DFT results

Co2Fe (space group #164) by SevenNet-0 (machine-learned potential) (remark: doubtful: it relaxed to a cell whose proportions differ from the given one's by over 8%) → volume 11 Å³ per atom